DFT results

| formula | space group | case | method | remark | result |
|---|---|---|---|---|---|
| CuPd₁₂Sn₆ | R-3, #148 | neutral vacancy on the Sn sublattice, 38-atom cell | r2SCAN | - | density of states within about 0.4 eV of the Fermi energy 0.363 states/eV per atom |
| Ir5Rh4 | I4/mmm | (100) surface, 16.1 Å film | optB88-vdW | doubtful: it includes the strain energy of another functional's geometry | surface formation energy 2.85 J m-2 |